Compound; Space group; Case; experimental value; Theory; Result
stannite-type Cu2S4SnZn; -; -; -; LDA+U; calculated smallest direct gap 0.488 eV
Mg3Sb2; P-3m1; -1% biaxial strain in the (11-20) plane; unstrained Mg3Sb2 (P-3m1): band gap = 0.8 eV; r2SCAN; calculated band gap 0.44 eV